First-principles data

We ran rev-vdW-DF2//r2SCAN+rVV10 on the etch step *Ga + *OH + HCl(g) + H2O(g) → *Ga-Cl + H2O(g) + H2O(g) (HCl turning OH into H2O, with H2O as the proton's relay) on GaAs(110), with one OH on each top Ga and one H on each top As (1.35 nm² cell) (remark: not checked against measurements; a better way to the gas may need less; the surface is metastable, as it has a lower form) and found that its desorption energy of both gaseous products is 1.25 eV.

We ran ωB97M-V//r2SCAN+rVV10 with a CCSD(T) cluster correction on the etch step (*O)SiF3 + HF(g) + NH3(g) → *OH + NH3(g) + SiF4(g) (HF breaking the last Si-O back bond, with NH3 as the proton's relay; once the site has reacted with 1 HF) on amorphous SiO₂ (4.1 OH/nm²) (Si site, starting bonds (Å): F 1.56, F 1.57, F 1.57, O 1.59, cell 1.45 nm²) (remark: not checked against measurements; a better way to the gas may need less; one patch of a glass that a learned potential made; one site of one small amorphous model; the product is barely a minimum; the surface is metastable, as it has a lower form) and found that its desorption energy of both gaseous products is 0.99 eV.